Calculated properties

1. DyPtSb (I-4m2, #119), uniaxial strain ε = +2% along [001]: MACE-MPA-0 (machine-learned potential) strain energy Es 3.486 meV/atom, uniaxial tensile stress (negative in compression) 2.320 GPa
2. NaAgSe (Cmme, #67), cell parameters taken from NaAgS: r²SCAN harmonic average of the effective mass of holes over crystal directions 0.774 m0
3. Sr3SnS4 (Pm-3m): PBEsol mass per unit volume 4.074 g/cm^3, average nearest-neighbor distance ⟨dNN⟩ 2.961 angstrom, cell parameter a 5.923 angstrom, average Sr-site bond length (6 nearest neighbors) 2.962 angstrom
4. RbAuS2 (Cmcm): TPSS cell volume per atom 36.1 Å³/atom